DFT results

HSE06 on r²SCAN geometries gives a Ga atom (bonded to 5 O at 1.88 to 2.03 Å) in amorphous 1:4:1 indium-gallium-zinc oxide (sample 8, generated by quenching, no defect introduced) (remark: such values missed their lab check; a learned potential made the glass; the sign means little, as η is near 1) a ⁷¹Ga quadrupolar coupling constant C_Q of -20.4 MHz.